Calculated properties

[DFT (r2SCAN)] C-segregated Ru(0001)/α-quartz SiO2(0001) coincidence interface, O-terminated, most stable site, one solute atom per 0.82 nm², matched at 13:4 surface cells, rotated by 13.9°, SiO2 strained by -0.9% and -0.9% (remark: an idealized interface, with no sites tried inside the SiO2): distance from the C solute to the nearest O atom = 1.32 Å, Bader charge of solute C = 0.25 e, site volume of the C solute from Voronoi tessellation = 8.9 Å³